DFT results

Al2Te2BrI (space group P1, no. 1); r2SCAN+D3(BJ); conduction-band effective mass: 0.38 m_e
VLi2GeO5 (space group P4/nmm, no. 129), Sn dopant on a Ge site, sublattice concentration 1/4; DFT-HSE06 (remark: doubtful); theoretical widest band gap in the vicinity of the Fermi level: 3.325 eV
GaIn8Pt3 (space group Pm-3m, no. 221), Ni dopant on a Pt site, sublattice concentration 1/6; r2SCAN-L (remark: doubtful: it includes the strain energy of another functional's geometry); substitution energy: 1.15 eV
ZnMg2Ba3(110) slab (space group P4/mmm, no. 123), 11.6 Å thick layer; r2SCAN+SOC (remark: doubtful: it includes the strain energy of another functional's geometry); surface formation energy: 0.44 J/m^2